Simulation summary

AlInSe3 [R3m] by rev-vdW-DF2 -> theoretical band-gap energy 1.0 eV
Hf4Zr2InBi2 [Amm2] by HISS -> theoretical band-gap energy 0.0 eV
Hf2CoAl3 [P63/mmc] by PBEsol+DMFT -> theoretical band-gap energy 0.0 eV
AlMo [C2/m] by r²SCAN+SOC -> theoretical band-gap energy 0.0 eV
LaInOSe2 [P4/nmm] by PBE0 -> theoretical band-gap energy 2.5 eV
CaMgTi2O6 [Pmn21] by HSE06 hybrid DFT -> theoretical band-gap energy 4.1 eV
Hf2TaS2Se4 [P3m1], -1.6% uniaxial strain along [0001] by vdW-DF-C09 -> theoretical band-gap energy 0.0 eV
Sc2Fe2CoAl [C2/m], -1% (100) biaxial strain by PBEsol+DMFT -> theoretical band-gap energy 0.0 eV